Computed values

crystal & symmetry & case & functional & electronic density of states near the Fermi level (within about 0.4 eV) [states/eV per atom] & spin polarization around the Fermi energy [%] & total spin magnetic moment of the cell [μB] & highest spin magnetic moment among all atomic sites [μB] \\
\hline
Fe7B3 & P63mc & neutral C interstitial, 40-atom cell & r2SCAN meta-GGA & 0.474 & -37.12 & 62.95 & 2.678 \\